DFT results

## CrZn4 [I4/m], (110) surface, 12.6 Å film
HSE results
computed band gap: 0.00 eV